Q: What does harmonic transition-state theory on rev-vdW-DF2 give for HF* → F* + H* on Si-terminated Mo5Si3(110) (remark: this method missed its lab check on barriers)?
A: The log₁₀ of the forward rate constant kf (s⁻¹) at 200 °C is 9.5, the log₁₀ of the forward rate constant kf (s⁻¹) at 300 °C is 9.8, the log₁₀ of the forward rate constant kf (s⁻¹) at 400 °C is 10.1, the log10(k_rev/s⁻¹) at 300 °C, per site at unit coverages is -1.8 and the log10 of the reactive uptake coefficient per gas-surface collision at T = 300 °C is -2.2.

Task: estimate the ωB97M-V//r2SCAN+rVV10 with a CCSD(T) cluster correction result for the reaction O-H* + O-AlMeCl* → (O)2AlCl* + CH4 (later ligand exchange; following O-H* + AlMe2Cl → O-AlMeCl* + CH4; the grafted Al is bonded to one O and one OH of the surface) on OH-covered a-SiO2 with 4.1 OH nm⁻² (1.45 nm² surface cell) (remark: not checked against measurements; one patch of a glass that a learned potential made).
Answer: reaction energy with products at infinite separation 0.01 eV, E_rxn, adsorbed final state, no desorption -0.24 eV and desorption energy of the gas-phase product 0.25 eV

Task: estimate the rev-vdW-DF2//r2SCAN+rVV10 result for the reaction HCl(g) → Cl(surface) + 1/2 H2(g) on TaN(100) slab (cubic polymorph), initially bare, with Cl surface coverage of 1.3 atoms per square nanometre (0.77 nm² surface cell) (remark: not checked against measurements; the starting surface has a lower form).
Answer: integral reaction energy at this coverage, averaged from zero coverage -1.96 eV

Task: estimate the B3LYP-D4/C-PCM with no outer waters result for aqueous [Cu(C2H4NO2)(H2O)] (distorted T-shaped, singlet, ligand bound by 1 amine N and 1 carboxyl O; ligand, in any protonation state: glycinate).
Answer: maximum harmonic frequency ω_max 3814 cm-1

Task: estimate the optB88-vdW//rev-vdW-DF2 result for H2* + O* → OH* + H* on Mo(110) predosed to 10.7 O per nm² (surface cell area 1.12 nm²) (remark: the same calculation in rev-vdW-DF2 missed its lab check on clean surfaces' barriers; the layer rearranges into a lower form than its reference; the layer has a lower arrangement that the search missed; the layer rearranges into a higher form than its reference, and a lower one may exist).
Answer: reverse reaction barrier with respect to separately adsorbed products 1.56 eV

Task: estimate the r2SCAN+rVV10 result for the P21/c monoclinic phase of Hf0.5Zr0.5O2 with Sr dopants at 9.38% of cation sites and charge-neutralizing O vacancies at 4.69% of sites (cell and ions relaxed to zero stress, single Zr15Hf14Sr3O61 SQS cell).
Answer: lattice angle β 97.6 ° and cell volume normalized per cation site 35.29 Å³

Task: estimate the transition-state theory on ωB97M(2)//PBE0-D3(BJ) result for the gas-phase reaction W(NtBu)2(NMe2)2 + HF → W(NtBu)2F(NMe2) + HNMe2 (remark: not checked against measurements; the reactants first form a complex; the barrier from the reactants' complex may be much higher).
Answer: log10(k_obs/s⁻¹) under pseudo-first-order conditions, 100 Pa co-reactant, 200 °C 4.5, log10(k_obs/s⁻¹) under pseudo-first-order conditions, 100 Pa co-reactant, 300 °C 4.1 and log10(k_obs/s⁻¹) under pseudo-first-order conditions, 100 Pa co-reactant, 400 °C 3.7

Task: estimate the r2SCAN meta-GGA result for a-InGaZnO4:H_i (168-atom model no. 4) (remark: a learned potential made the glass; not checked against measurements).
Answer: average relative energy across all O sites, with the most stable configuration found as zero, charge +1 0.97 eV and σE over all O sites, q = +1 0.36 eV

Task: estimate the CCSD(T)//ωB97X-D3(BJ) result for gaseous AlH(nPr) (name: hydrido(propyl)aluminium) (remark: not checked against measurements).
Answer: vertical ionization energy 7.14 eV, electron affinity at the fixed neutral geometry 0.68 eV, electron affinity (adiabatic) 1.08 eV and first VDE of the corresponding monoanion 1.33 eV

Q: What does r2SCAN+rVV10 give for antipolar o-HfO2 (Pbca) with Si substituted at 6.25% of the cation sites (polar-phase (001) in-plane lattice, ε∥ = +3%, this phase in its lowest-energy epitaxial orientation, single quasirandom Hf30Si2O64 supercell)?
A: The effective coordination number of Si is 3.9, the average length of bonds to Si is 1.679 Å, the effective coordination number of Hf is 6.6, the average length of bonds to Hf is 2.148 Å, the effective coordination number of O is 3.1 and the average length of bonds to O is 2.088 Å.

Task: estimate the HSE06 on r2SCAN+rVV10 geometries result for Mg-substituted polar orthorhombic Hf0.5Zr0.5O2 with Mg on 3.12% of cation sites and 1.56% of the O sites vacant to compensate it ((111) film, +1% biaxial strain, Zr16Hf15MgO63 SQS cell, homogeneous polarization switching via the tetragonal phase) (remark: the tetragonal structure is distorted).
Answer: calculated bandgap (at the transition state) 5.72 eV

Q: What does transition-state theory on HSE06-D3(BJ)//r2SCAN+rVV10 give for the reaction BuSH → SBu* + H* (by S-H scission; BuSH = butanethiol) on hydroxylated ZrO2(-111) in the monoclinic phase, with 4.5 bridging OH/nm² (1.33 nm² surface unit cell, gas-phase pressure of 10 Pa) (remark: r2SCAN+rVV10 missed its lab check on sticking probabilities; includes a rearrangement of the surface; the product can fall back, so it assumes a further step that takes 1 s)?
A: The log10 of net reaction events per site per second at 150 °C, disregarding competing reactions is 1.4, the log10 of net reaction events per site per second at 250 °C, disregarding competing reactions is -0.1, the log10 of net reaction events per site per second at 350 °C, disregarding competing reactions is -2.3 and the log10 of net reaction events per site per second at 450 °C, disregarding competing reactions is -3.9.

Q: What does r2SCAN meta-GGA give for an In atom (bonded to 6 O; 2.76 Å from the defect) at interstitial H (charge +1; as a hydroxyl; nearest metals Zn at 2.4 Å, In at 2.6 Å, Ga at 2.6 Å, In at 2.8 Å and In at 3.1 Å) in amorphous multicomponent oxide with In, Ga and Zn cations in a mole ratio of 5:1:3 (remark: not checked against measurements; a learned potential made the glass; without the cell's charged background, about 0.2 eV higher per unit of positive charge; with the core hole its sign may differ)?
A: The initial-state ΔBE(In 1s) vs. the In mean in the defect-free film is -0.01 eV and the initial-state indium 1s core-electron binding energy minus that of the same atom without the defect is 0.17 eV.

Q: What does B2GP-PLYP-D3(BJ)//ωB97X-D3(BJ) give for the gas-phase ion-pair formation e⁻ + Nb(NtBu)Br → Nb(NtBu)⁺ + Br⁻ + e⁻ (remark: not checked against measurements)?
A: The minimum energy thermochemically required for the reaction at 0 K is 7.38 eV.

Task: estimate the r2SCAN+rVV10 result for a surface N atom (bonded to H and Si, and to Ta of the adsorbate; 1.1 Å below the adsorbate-free surface's top heavy atom) beside intact adsorbed TaCl5 on amorphous Si3N4 (NH2: 4.3 nm⁻², NH: 4.3 nm⁻²) (coverage 0.86 × 10¹⁴ cm⁻²) (remark: one small patch, and a learned potential made the glass; the surface is metastable, as it has a lower form; a bond of the surface opens).
Answer: d_N-H 1.02 Å, d_N-Si 1.73 Å and bond length between surface N and adsorbate Ta 2.02 Å

Q: What does RPBE give for the jump of one host Al atom into a neighboring Al vacancy in Cu2Al3 (space group P-3m1) (2.94 Å jump with fractional vector 0.33, 0.67, 0.35, from the 1a Al site to the 2d Al site) (remark: not checked against measurements)?
A: The migration energy Em is 0.34 eV and the reverse migration barrier is 0.60 eV.

Q: What does HSE06 on r2SCAN+rVV10 geometries give for an antiparallel bilayer of PtS2 in AbC AcB stacking (at +2% biaxial strain, sites lettered from the bottom, anions in capitals) (remark: not checked against measurements)?
A: The E_VBM − E_vac (top-side vacuum, k at 0.25 of Γ→K) is -6.385 eV, the wavefunction weight on layer 1 from the bottom at the valence band edge Ev is 53 %, the wavefunction weight on layer 2 from the bottom at the valence band edge Ev is 47 %, the CB minimum w.r.t. the vacuum above the top surface (k at 0.50 of Γ→M) is -4.604 eV, the projected weight of the lowest-energy conduction band state on layer 1 from the bottom is 42 % and the projected weight of the lowest-energy conduction band state on layer 2 from the bottom is 58 %.

Q: What does harmonic transition-state theory on rev-vdW-DF2 give for CH3CHCH2* dissociation to CH2CHCH2* and H* on the Co/Si-terminated CoSi(100) surface with 15.4 preadsorbed Si atoms per nm² (surface cell area 1.17 nm²) (remark: this method missed its lab check on clean surfaces' barriers; the surface itself rearranges; the barrier may be too high, as the path starts above the reactants' lowest state; the layer rearranges into a higher form than its reference, and a lower one may exist)?
A: The log₁₀ of the forward rate constant kf (s⁻¹) at 200 °C is -3.7, the log₁₀ of the forward rate constant kf (s⁻¹) at 300 °C is -0.6 and the log₁₀ of the forward rate constant kf (s⁻¹) at 400 °C is 1.6.

Q: What does r2SCAN meta-GGA give for Mn→Al substitution (Mn in place of Al) at the Σ3 (111)[1-10] symmetric tilt GB in CsCl-structure RhAl (one solute per 0.61 nm² of boundary area) (remark: not checked against measurements)?
A: The ΔE_seg for the lowest-energy segregation site, bulk RhAl substitutional reference (negative = attractive) is 0.03 eV.

Task: estimate the HSE06 on r2SCAN geometries result for an O atom (bonded to 1 Ga and 2 Zn; 2.44 Å from the defect) at interstitial H (charge -1; as H on metal; nearest metals Ga at 1.5 Å, Zn at 2.5 Å, In at 2.5 Å, Ga at 3.0 Å and Zn at 3.4 Å) in amorphous multicomponent oxide with In, Ga and Zn cations in a mole ratio of 1:3:2 (remark: such values missed their lab check; a learned potential made the glass; usually not the lowest form at this charge).
Answer: nuclear quadrupole coupling constant C_Q of ¹⁷O 6.82 MHz

Task: estimate the HSE06 on r2SCAN geometries result for an O atom (bonded to 1 In, 1 Ga and 1 Zn; 3.62 Å from the defect) at an O vacancy holding one H (charge -1; as H on metal; the missing O was bonded to 1 In, 1 Ga and 2 Zn; nearest metals Zn at 2.1 Å, In at 2.3 Å, Zn at 2.3 Å, Ga at 2.5 Å and Ga at 3.4 Å) in amorphous In-Ga-Zn oxide (In:Ga:Zn = 1:1:2) (remark: such values missed their lab check; a learned potential made the glass; metals trap two of the electrons, and in HSE06 such forms are almost never as stable as charge +1; includes a lasting rearrangement of the glass).
Answer: nuclear quadrupole coupling constant C_Q of ¹⁷O 4.74 MHz

Task: estimate the HSE06 ΔSCF on r2SCAN+rVV10 geometries result for a C atom (bonded to 2 H, O and C) of intact adsorbed EtOH on amorphous Al2O3 with 7.2 OH per nm² (coverage 0.90 per nm²) (remark: not checked against measurements; one small patch, and a learned potential made the glass; the surface is metastable, as it has a lower form).
Answer: core-level C 1s binding-energy shift (relative to C bonded to 2 H, O and C in gaseous EtOH) 0.36 eV

Q: What does LAK give for TlPd2 (space group Pnma, No. 62) (r2SCAN-optimized geometry with lattice parameters b < a < c)?
A: The resistivity–mean free path product for transport along a, constant-λ approximation is 29.5 ×10⁻¹⁶ Ω m², the product of bulk resistivity and electron mean free path for current along b, with constant mean free path is 12.8 ×10⁻¹⁶ Ω m², the (ρ₀λ)_c, constant mean free path is 10.9 ×10⁻¹⁶ Ω m² and the ρλ product (constant mean free path, from the direction-averaged conductivity) is 14.7 ×10⁻¹⁶ Ω m².

Q: What does HSE06 ΔSCF on r2SCAN+rVV10 geometries give for an N atom (in C6H15HfN2; bonded to 2 C and Hf, and to Hf of the surface; N-C 1.46 to 1.49 Å, N-Hf 2.15 Å, N-surface Hf 2.27 Å) of the adsorbed product of the step O-Hf(NEtMe)3* → O-Hf(NEtMe)(NMeCHMe)* + HNEtMe (earlier: Hf(NEtMe)4 binds at O-H and loses NEtMe as HNEtMe) on OH-terminated m-HfO2(-111) (terminal OH: 2.3 nm⁻², bridging OH: 2.3 nm⁻²) (coverage 0.76 × 10¹⁴ cm⁻²) (remark: its lab check passed, but had no case like this; the product may have lower forms)?
A: The N 1s XPS peak position on a binding-energy scale zeroed at the adsorbate-free surface's vacuum level and calibrated with one measured line is 402.80 eV.

Task: estimate the rev-vdW-DF2 result for the decomposition of adsorbed SiBr2Cl2 to adsorbed SiBr2Cl and adsorbed Cl on silicon-terminated TiSi(210) (indexed with b < c < a) (remark: not checked against measurements).
Answer: reaction energy with each species adsorbed separately -1.88 eV

Q: What does DFT-LDA give for polar Pca2₁ ZrO2 with cation-site fractions of 3.12% Ba and 6.25% Ta (no applied stress, random alloy modelled by one Zr29Ta2BaO64 SQS, single-domain, axis convention: 1 the longest axis, 3 parallel to P on the fluorite-referenced branch) (remark: not checked against measurements)?
A: The piezoelectric modulus e33 is -1.87 C m⁻², the piezoelectric modulus e31 is -1.45 C m⁻², the piezoelectric modulus e32 is -1.75 C m⁻², the piezoelectric modulus e15 is -0.16 C m⁻² and the piezoelectric modulus e24 is 0.84 C m⁻².

Q: What does ωB97X-D3(BJ) give for the reactant complex of the gas-phase oxidative addition Ir(MeCp) + H2O → IrH(MeCp)(OH) (triplet)?
A: The distance between the O and H atoms whose bond is broken in the reaction is 0.97 Å, the O-H Mayer bond order (bond broken by the reaction) is 0.96, the Ir–O distance (bond formed in the reaction) is 2.19 Å, the Mayer bond index of the Ir-O bond that the reaction creates is 0.32, the Ir–H distance (bond formed in the reaction) is 2.65 Å and the Mayer bond index of the Ir-H bond that the reaction creates is 0.00.

Q: What does r2SCAN meta-GGA give for Cu substituting for Si at the C-core basal-plane 30° Shockley partial in SiC (space group P63mc, No. 186) (4H polytype, Burgers vector 1/3⟨1-100⟩, line along ⟨11-20⟩, glide plane (0001), core structure: glide set, with its core atoms paired along the line, one defect per 12.3 Å of line)?
A: The shortest bond length of Cu at the dislocation core in the -1 charge state is 2.01 Å, the q_Löwdin(Cu) at the dislocation core, defect charge q = -1 is 1.05 e, the lowest-energy site to core center distance (q = -1) is 1.5 Å and the excess Voronoi volume of its most stable site in the clean dislocation core, for charge state -1 is 11.6 %.

Q: What does HSE06 on r2SCAN+rVV10 geometries give for antipolar orthorhombic (Pbca) ZrO2 with La on 6.25% of the cation sites and compensating vacancies on 1.56% of the O sites, with the dopants filling adjacent cation planes in turn, normal to the polar phase's b axis (relaxed lattice, Zr30La2O63 simulation cell) (remark: not checked against measurements)?
A: The energy difference from the polar Pca2_1 phase, E − E(Pca2_1) is -5.5 meV per formula unit.

Q: What does r2SCAN+rVV10 give for a neutral Te atom on Si's site in (2×1) phase of Cl-covered Si(001) (2.36 nm² surface cell)?
A: The mean distance from Te in the second atomic layer to its bonded host neighbours is 2.70 Å, the mean length of the Te atom's bonds to the host (in the third atomic layer (between the dimer rows)) is 2.70 Å, the mean length of the Te atom's bonds to the host (in the fourth atomic layer (between the dimer rows)) is 2.71 Å, the mean length of the Te atom's bonds to the host (in the fourth atomic layer (under a dimer row)) is 2.65 Å, the mean bond length ⟨d(Te–host)⟩ for Te at a site in the 6th atomic layer is 2.67 Å and the mean length of the Te atom's bonds to the host (in the ninth atomic layer) is 2.67 Å.

Task: estimate the ωB97X-D3(BJ) result for the gas-phase proton-transfer reaction SiH3N(CH3)2 + HCOOH → SiH3OCHO + HN(CH3)2.
Answer: Si–N bond distance (reacting bond, first reactant) 1.72 Å, Mayer bond index for the Si-N bond that reacts in the first reactant 1.11, Si partial charge in the first reactant (Hirshfeld scheme) 0.34 e, bond distance d(H–O) (reactant 2, reacting bond) 0.97 Å and second-reactant Mayer bond order for the H–O bond that undergoes reaction 0.95

Task: estimate the RPBE on r2SCAN+rVV10 geometries result for single Ca adatom on a free-standing pristine 1T-SnS2 monolayer (remark: not checked against measurements; a trap on the path costs more to leave).
Answer: activation energy for penetration of the sheet from the site where it lands 1.53 eV